First-principles data

[r2SCAN] BaPt2Sb2 [P21/m]: Fermi-level density of states g(E_F) in the presence of SOC = 0.53 per eV per atom
[r2SCAN+rVV10] Y4SbAs3 [Cmmm]: Fermi-level density of states g(E_F) in the presence of SOC = 0.09 per eV per atom